Simulation summary

LaNi3Sn2 [P6/mmm] by DFT-r2SCAN => density 8.25 g/cm³, energy above competing phases 190 meV/atom, cohesive energy 4.36 eV/atom, states at Fermi level 0.78 per eV per atom
BaMnP2 [Imm2] by DFT-r2SCAN => formation energy -0.9 eV per atom
magnesium indium telluride (MgIn2Te4) [I-4] by DFT-PBE => volume 37 Å³ per atom
ZrNi2P2 [I4/mmm] by DFT-PBE => calculated band gap 0.0 eV